First-principles data

adsorbed layer of F atoms on Co(0001), 0.85 nm² surface supercell
functional: rev-vdW-DF2
work function (15.3 per nm²): 7.52 eV
mean Bader charge per adsorbate (15.3 per nm²): -0.60 e
work function (18.8 per nm²): 7.52 eV
mean Bader charge per adsorbate (18.8 per nm²): -0.58 e

gas-phase ion-pair formation e⁻ + Ga(CH2SiMe3)Cl2 → GaCl2⁻ + CH2SiMe3⁺ (rearranged) + e⁻
functional: r2SCAN-D4//ωB97X-D3(BJ)
remark: not checked against measurements
thermochemical threshold energy at 0 K: 6.68 eV

Si(001)-(2×1) with all other surface sites capped by H, reaction Si2H6(g) → Si2H5* + H* (dissociative adsorption; Si2H5 goes to the Ge atom and H to the Si atom) at the two atoms of one dimer (bare Si and bare Ge), surface cell area 2.36 nm²
functional: ωB97M-V//r2SCAN+rVV10
remark: r2SCAN+rVV10 missed its lab check on barriers
activation barrier (from the adsorbed state): 0.39 eV
transition-state energy (relative to the separated reactants): -0.24 eV
reverse barrier: 2.21 eV
overall barrier (largest rise from any state to a later one): 0.39 eV

Ag-doped Σ11 (332)[1-10] symmetric tilt grain boundary in fcc Cu, Γ = 1/1.20 atoms/nm²
functional: DFT-r2SCAN
remark: not checked against measurements
free-surface segregation energy from a substitutional site in bulk Cu (negative if bound) (solute left where the cleavage finds it): -0.59 eV

bcc wolfram, yttrium substitutional
functional: DFT-PBEsol
remark: this method missed its lab check
relaxation volume: 6.2 Å³
slope of the formation energy with tensile biaxial strain in the (110) plane: -147 meV/%
slope of the formation energy with tensile strain under uniaxial stress along [100]: -56 meV/%

gaseous GeH2(OH2)⁺, doublet, cation of: aquadihydridogermanium
functional: ωB97X-D3(BJ)
Ge-H distance (center to ligand): 1.534 Å
Ge-O distance: 2.000 Å
H-Ge-H angle: 119 degrees
H-Ge-O angle: 96 degrees

0.25 ML O(hcp)/Ru(0001)-(2×2), F atom (in FN; bonded to N) of reacted NF3 (split into FN (on Ru) and 2 × F (on Ru)), adsorbate coverage of 0.99 per nm²
functional: RPBE ΔSCF on r2SCAN+rVV10 geometries
remark: not checked against measurements; other products may be lower
core-level F 1s binding-energy shift (relative to F bonded to N in gaseous NF3, after adding the adsorbate-free surface's work function): -5.36 eV

4H-carborundum [P6_3mc], pair made of a carbon-site vacancy and a silicon-site vacancy, 4H polytype, charge +1, spin 3/2, on the hexagonal site of C and the hexagonal site of Si, about C3v symmetry, nucleus: C with 3 Si at 1.84 to 1.85 Å, with the most spin, mean of 3 alike
functional: DD-PBE0 on HSE06 geometries
remark: a state with opposed spins is lower; not HSE06's ground state
isotropic ¹³C hyperfine coupling a: 32.4 MHz
axial ¹³C hyperfine coupling b (A∥ = a + 2b): 20.9 MHz
net spin on the atom (in its Voronoi cell): 0.745 electrons

polar orthorhombic (Pca21) HfO2 with Nd on 12.5% of the cation sites and compensating vacancies on 3.12% of the O sites, stress-free, one quasi-random Hf28Nd4O62 cell, uniform polarization reversal with oxygen crossing the cation planes, through Pbcm
functional: r2SCAN+rVV10
remark: this method missed its lab check; the polar phase is strongly distorted; includes an atom's hop to another site; real films switch at far lower fields
intrinsic coercive field from the path's steepest slope (forward): 17.1 MV/cm
intrinsic coercive field from the path's steepest slope (backward): 17.9 MV/cm

amorphous In-Zn-O with In:Zn = 1:3, O atom (of a hydroxyl; neighbours Zn at 2.05 Å (which has 4 O), Zn at 2.06 Å (4 O), Zn at 2.08 Å (5 O); H at 0.985 Å; 0.98 Å from the defect) at interstitial H (charge +1; as a hydroxyl; nearest metals Zn at 2.5 Å, Zn at 2.5 Å, Zn at 2.6 Å, Zn at 2.6 Å and Zn at 2.6 Å)
functional: LAK ΔSCF on r2SCAN geometries
remark: a learned potential made the glass; includes a lasting rearrangement of the glass; without the cell's charged background, about 0.2 eV higher per unit of positive charge
core-level O 1s binding-energy shift (relative to its element's mean in the defect-free film): 1.52 eV

CuAu-ordered GaAlAs2 [P-4m2], Mo on Ga's site, an ordered alloy, in the growth that favours it most, with chemical potentials relative to the elements of -0.36 eV for Mo and -0.65 eV for Ga
functional: r2SCAN with HSE06 band edges
remark: not checked against measurements
formation energy with Fermi level in mid gap: 2.42 eV

fragmentation of gas-phase Mn(OH)2⁺ to OH⁺ and neutral Mn(OH)
functional: ωB97M-V//ωB97X-D3(BJ)
remark: not checked against measurements
dissociation energy at 0 K: 8.11 eV

Gd-substituted m-phase ZrO2 (P21/c) with a Gd cation fraction of 12.5% and a compensating O-vacancy fraction of 3.12%, +2% biaxial strain relative to the polar phase's (111) plane, lowest-energy orientation for this phase, one Zr28Gd4O62 SQS cell
functional: DFT-r2SCAN
remark: not checked against measurements; 4f levels left out
calculated band gap (counting any defect levels): 4.08 eV

amorphous In-Ga-Zn oxide (In:Ga:Zn = 1:3:6), Ga atom (neighbours O at 1.84, 1.90 and 1.91 Å; H at 1.56 Å; nearest metal Zn at 2.91 Å; 1.56 Å from the defect) at an O vacancy holding one H (charge +1; as H on metal; the missing O was bonded to 1 In, 1 Ga and 1 Zn; nearest metals Ga at 2.0 Å, Zn at 2.3 Å, In at 2.7 Å, Zn at 3.3 Å and Zn at 3.5 Å)
functional: DFT-r2SCAN
remark: such values missed their lab check; a learned potential made the glass; includes a lasting rearrangement of the glass
quadrupole coupling C_Q of ⁷¹Ga: -28.3 MHz
field-gradient asymmetry η: 0.77

hydrogenated amorphous silicon carbide (SiC:H) with 42% H (modelled as Si40C44H60), reaction Si-Si + H2O → Si-OH + H-Si of one molecule with one Si-Si bond, at one 2.31 Å bond picked as typical, with the attacked Si bonded to 1 H, 2 C and 1 Si, and the leaving Si to 2 C and 2 Si at angles of 103°, 113° and 114° to the bond
functional: PBE0-D3(BJ) on r2SCAN+rVV10 geometries
remark: the glass is a bond-switching model
calculated gap of the cell at Γ (before the molecule comes): 4.35 eV
calculated gap of the cell at Γ (with the molecule beside it, before it reacts): 4.32 eV
calculated gap of the cell at Γ (at the transition state): 4.36 eV
calculated gap of the cell at Γ (in the product): 4.34 eV

MoOCl2* on the Si-terminated hexagonal MoSi2(10-11) surface
functional: r2SCAN+rVV10//rev-vdW-DF2
remark: the same calculation in rev-vdW-DF2 missed its lab check on binding energies
harmonic free energy of adsorption at 10 Pa (200 °C): -2.86 eV
harmonic free energy of adsorption at 10 Pa (300 °C): -2.55 eV
harmonic free energy of adsorption at 10 Pa (400 °C): -2.25 eV